compound & space group & theory & result \\
\hline
Hf$_3$ZrN$_4$ & Pm-3m & GGA-PBEsol & lattice constant a 4.511 Å \\
TaMoSSe3 & P3m1 & PBE+D3(BJ) & lattice constant a 3.319 Å; lattice constant c 12.50 Å \\